## BaCa2La3Ge3Sn3 in C2
HSE03 results
remark: doubtful: it includes the strain energy of another functional's geometry
energy of mixing from CaLaGeSn and BaLaGeSn in the Amm2 structure: 13.93 meV/atom